DFT results

Crystal	Case	Method	Remark	Result
amorphous indium-zinc oxide (5:1 In:Zn)	O atom (bonded to 3 In and 1 Zn; 3.96 Å from the defect) at an O vacancy (charge +2; the missing O was bonded to 4 In; nearest metals In at 2.1 Å, In at 2.2 Å, In at 2.4 Å, In at 2.8 Å and In at 3.6 Å)	r2SCAN meta-GGA	such values missed their lab check; a learned potential made the glass	oxygen-17 quadrupolar coupling C_Q -1.15 MHz; η (EFG) 0.28
InGaZnO4 (amorphous, quench rate = 3 K/ps)	O atom (bonded to 1 In, 2 Ga and 1 Zn; 3.80 Å from the defect) at an O vacancy (charge 0; the missing O was bonded to 3 In; nearest metals In at 1.7 Å, In at 2.1 Å, In at 2.4 Å, Ga at 2.9 Å and Ga at 3.5 Å)	r2SCAN meta-GGA	such values missed their lab check; a learned potential made the glass	oxygen-17 quadrupolar coupling C_Q -2.40 MHz; η (EFG) 0.37
amorphous phase of In-Ga-Zn-O with 3:2:1 cation stoichiometry	O atom (bonded to 2 In and 1 Ga at 1.85 to 2.21 Å), defect-free, quenched sample 2	r2SCAN meta-GGA	such values missed their lab check; a learned potential made the glass	oxygen-17 quadrupolar coupling C_Q 4.20 MHz; η (EFG) 0.51
amorphous In-Ga oxide (In:Ga = 3:1)	O atom (bonded to 2 In and 1 Ga; 3.39 Å from the defect) at an O vacancy holding one H (charge -1; as H on metal; the missing O was bonded to 3 In and 1 Ga; nearest metals In at 2.1 Å, Ga at 2.2 Å, In at 2.5 Å, In at 2.7 Å and In at 3.7 Å)	r2SCAN meta-GGA	such values missed their lab check; a learned potential made the glass; it may ionize in a larger cell; metals trap two of the electrons, and in HSE06 such forms are almost never as stable as charge +1	oxygen-17 quadrupolar coupling C_Q 5.80 MHz; η (EFG) 0.17
amorphous In-Zn oxide (In:Zn = 1:3)	O atom (bonded to 1 In and 4 Zn; 3.90 Å from the defect) at interstitial H (charge +1; as a hydroxyl; nearest metals Zn at 2.3 Å, Zn at 2.4 Å, Zn at 2.4 Å, Zn at 2.6 Å and Zn at 2.6 Å)	r2SCAN meta-GGA	such values missed their lab check; a learned potential made the glass	oxygen-17 quadrupolar coupling C_Q -2.01 MHz; η (EFG) 0.43
amorphous phase of In-Ga-Zn-O with 1:1:4 cation stoichiometry	O atom (bonded to 4 Zn at 1.93 to 2.04 Å), defect-free, quenched sample 4	r2SCAN with semicore states	such values missed their lab check; a learned potential made the glass; the sign means little, as η is near 1	oxygen-17 quadrupolar coupling C_Q 2.05 MHz
amorphous indium-gallium oxide (1:1 In:Ga)	O atom (bonded to 3 In and 1 Ga; 3.07 Å from the defect) at an O vacancy holding two H (charge +2; as one H on metal and a hydroxyl; the missing O was bonded to 1 In and 2 Ga; nearest metals Ga at 1.8 Å, Ga at 1.9 Å, In at 2.4 Å, Ga at 3.4 Å and In at 3.8 Å)	r2SCAN meta-GGA	such values missed their lab check; a learned potential made the glass; the sign means little, as η is near 1	oxygen-17 quadrupolar coupling C_Q 2.27 MHz; η (EFG) 0.96
amorphous In2O3 (a-In2O3)	O atom (bonded to 3 In; to 4 In without the defect; 3.81 Å from the defect) at an O vacancy (charge 0; the missing O was bonded to 4 In; nearest metals In at 1.6 Å, In at 1.8 Å, In at 2.2 Å, In at 2.5 Å and In at 3.6 Å)	HSE06 on r2SCAN geometries	such values missed their lab check; a learned potential made the glass	oxygen-17 quadrupolar coupling C_Q 4.61 MHz
amorphous phase of In-Ga-Zn-O with 1:3:6 cation stoichiometry	O atom (bonded to 1 In, 1 Ga and 1 Zn; 3.16 Å from the defect) at an O vacancy (charge 0; the missing O was bonded to 4 Zn; nearest metals Zn at 1.6 Å, Zn at 1.7 Å, Zn at 1.8 Å, Zn at 1.9 Å and Zn at 2.7 Å)	LAK on r2SCAN geometries	such values missed their lab check; a learned potential made the glass	oxygen-17 quadrupolar coupling C_Q 3.67 MHz
amorphous phase of In-Ga-Zn-O with 3:1:2 cation stoichiometry	O atom (neighbours Zn at 1.93 Å (which has 4 O), Zn at 2.11 Å (4 O), In at 2.18 Å (5 O), In at 2.33 Å (5 O); 2.49 Å from the defect) at an O vacancy (charge +2; the missing O was bonded to 1 In and 3 Zn; nearest metals Zn at 2.2 Å, In at 2.3 Å, Zn at 2.5 Å, Zn at 2.5 Å and Zn at 3.4 Å)	HSE06 on r2SCAN geometries	such values missed their lab check; a learned potential made the glass	oxygen-17 quadrupolar coupling C_Q 2.56 MHz; η (EFG) 0.78
amorphous phase of In-Ga-Zn-O with 4:2:3 cation stoichiometry	O atom (bonded to 1 In and 3 Zn at 1.99 to 2.04 Å), defect-free, quenched sample 4	LAK on r2SCAN geometries	such values missed their lab check; a learned potential made the glass	oxygen-17 quadrupolar coupling C_Q -3.57 MHz
amorphous gallium-zinc oxide (1:1 Ga:Zn)	O atom (bonded to 1 Ga and 3 Zn at 1.87 to 2.11 Å), defect-free, quenched sample 2	r2SCAN with semicore states	such values missed their lab check; a learned potential made the glass; the sign means little, as η is near 1	oxygen-17 quadrupolar coupling C_Q 3.86 MHz
amorphous In-Zn oxide (In:Zn = 1:1)	O atom (bonded to 3 In and 1 Zn; 3.59 Å from the defect) at interstitial H (charge -1; as a hydroxyl; nearest metals Zn at 2.4 Å, Zn at 2.5 Å, In at 2.5 Å, In at 2.6 Å and In at 2.7 Å)	r2SCAN meta-GGA	such values missed their lab check; a learned potential made the glass; it may ionize in a larger cell; metals trap two of the electrons, and in HSE06 such forms are almost never as stable as charge +1; includes a lasting rearrangement of the glass	oxygen-17 quadrupolar coupling C_Q 2.36 MHz; η (EFG) 0.48
amorphous phase of In-Ga-Zn-O with 5:1:6 cation stoichiometry	O atom (bonded to 2 In and 2 Zn at 1.94 to 2.20 Å), defect-free, quenched sample 2	r2SCAN with semicore states	such values missed their lab check; a learned potential made the glass	oxygen-17 quadrupolar coupling C_Q -1.30 MHz
amorphous phase of In-Ga-Zn-O with 5:1:3 cation stoichiometry	O atom (neighbours Zn at 1.98 Å (which has 4 O), Zn at 2.02 Å (5 O), In at 2.14 Å (6 O), In at 2.28 Å (5 O); 2.56 Å from the defect) at interstitial H (charge -1; as H on metal; nearest metals In at 1.8 Å, Zn at 1.9 Å, In at 2.7 Å, Zn at 2.8 Å and Zn at 3.6 Å)	HSE06 on r2SCAN geometries	such values missed their lab check; a learned potential made the glass; usually not the lowest form at this charge	oxygen-17 quadrupolar coupling C_Q 1.83 MHz; η (EFG) 0.19
amorphous gallium-zinc oxide (2:1 Ga:Zn)	O atom (bonded to 1 Ga and 2 Zn at 1.85 to 1.92 Å), defect-free, quenched sample 1	HSE06 on r2SCAN geometries	such values missed their lab check; a learned potential made the glass	oxygen-17 quadrupolar coupling C_Q 4.74 MHz
amorphous phase of In-Ga-Zn-O with 2:1:3 cation stoichiometry	O atom (bonded to 1 In, 1 Ga and 2 Zn at 1.88 to 2.17 Å), defect-free, quenched sample 2	r2SCAN with semicore states	such values missed their lab check; a learned potential made the glass	oxygen-17 quadrupolar coupling C_Q -4.12 MHz
amorphous phase of In-Ga-Zn-O with 1:3:2 cation stoichiometry	O atom (bonded to 2 Ga and 1 Zn; to 2 Ga and 2 Zn without the defect; 3.82 Å from the defect) at an O vacancy (charge +2; the missing O was bonded to 1 In, 1 Ga and 1 Zn; nearest metals Zn at 1.7 Å, Ga at 2.0 Å, In at 2.3 Å, Ga at 2.6 Å and Ga at 2.8 Å)	r2SCAN meta-GGA	such values missed their lab check; a learned potential made the glass	oxygen-17 quadrupolar coupling C_Q 5.26 MHz; η (EFG) 0.53
amorphous phase of In-Ga-Zn-O with 10:1:1 cation stoichiometry	O atom (bonded to 3 In and 1 Ga at 1.98 to 2.58 Å), defect-free, quenched sample 3	HSE06 on r2SCAN geometries	such values missed their lab check; a learned potential made the glass; the sign means little, as η is near 1	oxygen-17 quadrupolar coupling C_Q 3.39 MHz
amorphous phase of In-Ga-Zn-O with 3:1:1 cation stoichiometry	O atom (bonded to 4 In at 2.16 to 2.29 Å), defect-free, quenched sample 4	r2SCAN meta-GGA	such values missed their lab check; a learned potential made the glass	oxygen-17 quadrupolar coupling C_Q 1.91 MHz; η (EFG) 0.26
amorphous phase of In-Ga-Zn-O with 2:2:1 cation stoichiometry	O atom (bonded to 1 In and 2 Zn at 1.87 to 2.02 Å), defect-free, quenched sample 1	HSE06 on r2SCAN geometries	such values missed their lab check; a learned potential made the glass	oxygen-17 quadrupolar coupling C_Q 5.82 MHz
amorphous In-Ga-Zn oxide (In:Ga:Zn = 4:1:1)	O atom (bonded to 2 In and 2 Ga; 2.59 Å from the defect) at an O vacancy holding one H (charge +1; as H on metal; the missing O was bonded to 3 In and 1 Ga; nearest metals In at 2.2 Å, In at 2.3 Å, Zn at 2.8 Å, In at 2.8 Å and Ga at 3.3 Å)	r2SCAN meta-GGA	such values missed their lab check; a learned potential made the glass	oxygen-17 quadrupolar coupling C_Q -2.48 MHz; η (EFG) 0.43
amorphous In-Ga-Zn oxide (In:Ga:Zn = 2:1:1)	O atom (bonded to 2 In and 1 Ga; 2.35 Å from the defect) at an O vacancy holding two H (charge +2; as one H on metal and a hydroxyl; the missing O was bonded to 1 In, 1 Ga and 2 Zn; nearest metals In at 1.8 Å, Zn at 2.0 Å, Zn at 2.2 Å, Ga at 2.4 Å and Zn at 3.6 Å)	r2SCAN meta-GGA	such values missed their lab check; a learned potential made the glass	oxygen-17 quadrupolar coupling C_Q -5.22 MHz; η (EFG) 0.81
amorphous indium-zinc oxide (2:1 In:Zn)	O atom (bonded to 4 In; 3.28 Å from the defect) at an O vacancy holding one H (charge +1; as H on metal; the missing O was bonded to 4 In; nearest metals In at 2.1 Å, In at 2.2 Å, In at 2.6 Å, In at 3.0 Å and In at 3.5 Å)	r2SCAN meta-GGA	such values missed their lab check; a learned potential made the glass	oxygen-17 quadrupolar coupling C_Q 1.45 MHz; η (EFG) 0.30
amorphous gallium-zinc oxide (1:5 Ga:Zn)	O atom (bonded to 4 Zn; 3.05 Å from the defect) at an O vacancy (charge 0; the missing O was bonded to 4 Zn; nearest metals Zn at 1.6 Å, Zn at 1.7 Å, Zn at 1.7 Å, Zn at 1.9 Å and Zn at 3.7 Å)	HSE06 on r2SCAN geometries	such values missed their lab check; a learned potential made the glass	oxygen-17 quadrupolar coupling C_Q -1.96 MHz
amorphous phase of In-Ga-Zn-O with 2:1:2 cation stoichiometry	O atom (bonded to 2 In, 1 Ga and 1 Zn; 3.11 Å from the defect) at an O vacancy (charge 0; the missing O was bonded to 3 In and 1 Ga; nearest metals Ga at 1.6 Å, In at 1.9 Å, In at 2.4 Å, In at 2.4 Å and Ga at 3.5 Å)	LAK on r2SCAN geometries	such values missed their lab check; a learned potential made the glass	oxygen-17 quadrupolar coupling C_Q -3.17 MHz
amorphous In-Ga-Zn oxide (In:Ga:Zn = 1:2:1)	O atom (bonded to 1 In and 2 Ga; 3.86 Å from the defect) at an O vacancy holding one H (charge -1; as H on metal; the missing O was bonded to 3 Ga; nearest metals Ga at 1.4 Å, Zn at 2.0 Å, Ga at 2.3 Å, Zn at 3.0 Å and Ga at 3.2 Å)	LAK on r2SCAN geometries	such values missed their lab check; a learned potential made the glass; metals trap two of the electrons, and in HSE06 such forms are almost never as stable as charge +1	oxygen-17 quadrupolar coupling C_Q 5.33 MHz
amorphous gallium-zinc oxide (5:1 Ga:Zn)	O atom (neighbours Ga at 1.80 Å (which has 4 O), Ga at 1.82 Å (5 O), Ga at 2.26 Å (5 O); 2.73 Å from the defect) at interstitial H (charge -1; as H on metal; nearest metals Ga at 1.7 Å, Ga at 2.0 Å, Ga at 2.2 Å, Ga at 2.7 Å and Ga at 2.9 Å)	r2SCAN meta-GGA	such values missed their lab check; a learned potential made the glass; usually not the lowest form at this charge	oxygen-17 quadrupolar coupling C_Q 5.68 MHz; η (EFG) 0.41
amorphous phase of In-Ga-Zn-O with 1:1:2 cation stoichiometry	O atom (bonded to 1 In, 1 Ga and 1 Zn; 1.75 Å from the defect) at interstitial H (charge +1; as a hydroxyl; nearest metals Zn at 2.6 Å, In at 2.6 Å, In at 2.8 Å, Zn at 2.8 Å and Ga at 3.0 Å)	HSE06 on r2SCAN geometries	such values missed their lab check; a learned potential made the glass	oxygen-17 quadrupolar coupling C_Q 3.42 MHz
amorphous phase of In-Ga-Zn-O with 1:4:1 cation stoichiometry	O atom (bonded to 2 In and 2 Ga; 2.51 Å from the defect) at an O vacancy holding two H (charge 0; as two H on metals; the missing O was bonded to 1 In and 2 Ga; nearest metals Ga at 2.1 Å, Ga at 2.4 Å, In at 2.5 Å, Ga at 2.9 Å and Ga at 3.3 Å)	r2SCAN meta-GGA	such values missed their lab check; a learned potential made the glass	oxygen-17 quadrupolar coupling C_Q -2.86 MHz; η (EFG) 0.87
amorphous phase of In-Ga-Zn-O with 2:3:1 cation stoichiometry	O atom (bonded to 1 In, 2 Ga and 1 Zn at 1.87 to 2.09 Å), defect-free, quenched sample 2	LAK on r2SCAN geometries	such values missed their lab check; a learned potential made the glass	oxygen-17 quadrupolar coupling C_Q 1.92 MHz
amorphous indium-gallium oxide (1:5 In:Ga)	O atom (bonded to 3 Ga; 2.67 Å from the defect) at interstitial H (charge -1; as H on metal; nearest metals Ga at 1.6 Å, Ga at 2.0 Å, Ga at 2.4 Å, In at 3.1 Å and Ga at 3.2 Å)	r2SCAN meta-GGA	such values missed their lab check; a learned potential made the glass; usually not the lowest form at this charge	oxygen-17 quadrupolar coupling C_Q 5.83 MHz; η (EFG) 0.35